With HSE, we obtain for nitrogen at the selenium position (next to 1 Sb and 2 Y) in K2YSbSe4 [P2/m, #10] (1 in every 16 substituted) a computed highest occupied to lowest unoccupied eigenvalue gap of 0.000 eV.
Calculations on a neutral Mg interstitial in Mg2Rh2Zn [P4/mbm] (40-atom cell) with r²SCAN yield a maximum displacement of a host atom from its unrelaxed position of 0.670 Å.
With HSE, we obtain for bismuth at the sulfur position (site 1 of 2) in InPS2Se2 [P1, #1] (1 in every 12 substituted) a computed largest spacing between adjacent energy levels near the Fermi level of 1.372 eV, a computed highest occupied to lowest unoccupied eigenvalue gap of 1.372 eV, a net spin magnetisation per cell of 1 μ_B and a maximum local spin moment of 0.324 μ_B.
With PBEsol+DMFT, we obtain for Sr substituting for Ba in 2H-BaNiO3 [P63/mmc] (1 in 6) a largest paramagnetic-state d-shell local moment at long times of 0.000 μ_B and a max. d-shell μ_inst of 1.181 μ_B.